PBEsol run on rutile TiO2 with 4 Ti replaced by V, plus 1 Ti vacancy, per 12 formula units, configuration: lowest energy found, geometry: stress-free, space group: P1, axes: ideal rutile with a ≤ b, single domain, 0 K, fixed strain (remark: the same calculation in r2SCAN+rVV10 missed its lab check; the cell is polar, so this may be a frozen ferroelectric's response; undoped rutile TiO2 comes out much too soft) finished: mean static permittivity = 107, static permittivity along a = 83.2, static permittivity along b = 97.7, static permittivity along c = 140
ωB97M-V//ωB97X-D3(BJ) run on gaseous As(NH2)(OtBu)2, name: aminobis(tert-butoxy)arsine finished: O 2p share of the orbital emptied by vertical ionization = 46 %, As 4p share of the orbital emptied by vertical ionization = 21 %, As 4s share of the orbital emptied by vertical ionization = 12 %, C 2p share of the orbital emptied by vertical ionization = 9 %, N 2p share of the orbital emptied by vertical ionization = 5 %, root-mean-square radius of the orbital emptied by vertical ionization = 2.0 Å
transition-state theory on r2SCAN+rVV10 run on a-SiOCN (11 at.% H, Si40O40N18C10H14 supercell), reaction Si-N + HBr → Si-Br + H-N of one molecule with one Si-N bond, one site chosen for a low TS energy: bond length 1.69 Å, Si under attack bound to 2 O and 2 N, departing N bound to 1 H and 2 Si at 117° and 135° from the bond (remark: not checked against measurements; the glass is a bond-switching model; the highest of 2 saddles; the attacked bond doesn't fully break; no tunnelling or back reaction) finished: log10 of the prefactor in s⁻¹ (including the zero-point term, 25 °C) = 10.0, log10 of the rate constant in s⁻¹ (once the molecule is beside the bond, 400 °C) = 7.1, log10 of the rate per bond in s⁻¹ (in equilibrium with the gas at 1 bar, 400 °C) = 3.3, log10 of the prefactor in s⁻¹ (including the zero-point term, 400 °C) = 11.0, log10 of the rate constant in s⁻¹ (once the molecule is beside the bond, 900 °C) = 9.0, log10 of the rate per bond in s⁻¹ (in equilibrium with the gas at 1 bar, 900 °C) = 4.0
r2SCAN run on amorphous In-Ga mixed oxide with a molar In-to-Ga ratio of 3:1, O atom (bonded to 2 In and 1 Ga; 3.67 Å from the defect) at an O vacancy holding one H (charge -1; as H on metal; the missing O was bonded to 3 In and 1 Ga; nearest metals In at 1.9 Å, In at 2.0 Å, Ga at 2.1 Å, In at 2.7 Å and Ga at 3.7 Å) (remark: not checked against measurements; a learned potential made the glass; it may ionize in a larger cell; metals trap two of the electrons, and in HSE06 such forms are almost never as stable as charge +1; without the cell's charged background, about 0.2 eV higher per unit of positive charge; with the core hole its sign may differ) finished: initial-state O 1s binding-energy shift (relative to its element's mean in the defect-free film) = -0.51 eV, initial-state O 1s binding-energy shift (relative to the same atom without the defect) = -0.02 eV